First-principles data

As4GeS8 in F-43m by PET-OMat-S (machine-learned potential) => enthalpy of formation -0.13 eV atom⁻¹
Mn₄Fe₇RhSi₄ in P4̄3m by PBEsol => enthalpy of formation -0.41 eV atom⁻¹
ZrRu6Si5 in Cmmm by PBEsol => enthalpy of formation -0.71 eV atom⁻¹
ZnAl₂GeO₆ in P3̄m1 by rev-vdW-DF2 => enthalpy of formation -2.31 eV atom⁻¹
Zn₃Y₂O₆ in R3m by PBEsol => enthalpy of formation -2.33 eV atom⁻¹
Cd₂SnSSe₂ in P3̄m1 by r²SCAN+rVV10 => enthalpy of formation -0.61 eV atom⁻¹
In2SeS in P21/m by LDA => enthalpy of formation -0.54 eV atom⁻¹
ordered SnS₀.₅Te₀.₅ in P4/mmm by SCAN+rVV10 => enthalpy of formation -0.23 eV atom⁻¹
AgCuZn₄ in C2/m by HSE06 (remark: doubtful: it includes the strain energy of another functional's geometry) => enthalpy of formation -0.04 eV atom⁻¹
copper germanide in I4/mmm by PET-OMat-S (machine-learned potential) => enthalpy of formation 0.02 eV atom⁻¹
Pb₅MgSe₃Te₃ in P3m1 by MACE-MPA-0 (machine-learned potential) => enthalpy of formation -0.57 eV atom⁻¹
Y₂Ag₂Ga₃ in C2/m by HSE06 => enthalpy of formation -0.50 eV atom⁻¹